First-principles data

Within r²SCAN shifted to the HSE06 gap, Ca1 Cu3 O12 Pt4 (Im-3) is found to have an optical absorption coefficient for vertical transitions at a wavelength of 589 nm of 0.18 per μm and an ideal solar cell efficiency η (thickness L = 0.5 μm, direct absorption) of 17.1 %. Fe1 Lu1 O6 Sr2 (Fm-3m) was studied in r²SCAN+U shifted to the HSE06 gap, where its optical absorption coefficient for vertical transitions at a wavelength of 589 nm equals 0.00 per μm and its ideal solar cell efficiency η (thickness L = 0.5 μm, direct absorption) equals 7.9 %.